DFT results

subsurface interstitial F under the Mo/Si-terminated tetragonal MoSi2(110) surface, the most weakly bound atom of an adsorbed layer of 9.3 F atoms/nm² (5 per cell), with the others left on the surface, most stable site 2.15 to 4.3 Å deep by rev-vdW-DF2 (remark: metastable, as a structure with a displaced host atom lies lower) -> height h of F above the top atoms of the bare surface -2.85 Å, d_min(F–Si) 1.78 Å, d_min(F–Mo) 2.15 Å, distance d_F–F to the nearest neighbouring F of the overlayer 5.01 Å, q_Bader(F) -0.93 e